DFT results

At the optB88-vdW level, the RuC2(100) surface [Pmmn, #59] (6.4 Å film) (remark: doubtful: it includes the strain energy of another functional's geometry) shows a surface energy per unit area of 3.39 J/m^2.
At the PBEsol level, the TaNiB2(001) surface [Pnma, #62] (4.1 Å film) shows a surface energy per unit area of 3.27 J/m^2.
At the PBE level, the Hf2CN(010) surface [C2/m, #12] (8.1 Å film) shows a surface energy per unit area of 3.15 J/m^2.
At the non-SCC DFTB (tight binding) level, the (110) facet of stishovite (SiO2) (8.9 Å film) shows a surface energy per unit area of 0.68 J/m^2. In the lab, SiO2 (amorphous) shows a mean surface energy of 0.259 J/m² (296 K, surface in air, HF solution calorimetry).
According to PET-MAD-S 1.6 (machine-learned potential), the Ga3AsBi2(010) surface [Imm2, #44] (19.4 Å film) has a surface energy per unit area of 0.36 J/m^2.
According to LDA, the AlCu(11-20) surface [R-3m, #166] (9.6 Å film) (remark: doubtful: it includes the strain energy of another functional's geometry) has a surface energy per unit area of 1.56 J/m^2.
According to PBE, the ordered Ga0.2Al0.8As(010) surface [Cm, #8] (8.0 Å film) (remark: doubtful: it includes the strain energy of another functional's geometry) has a surface energy per unit area of 0.67 J/m^2.
At the PBEsol level, the Cd2Hg2ZnS5(100) surface [Imm2, #44] (4.1 Å film) shows a surface energy per unit area of 0.29 J/m^2.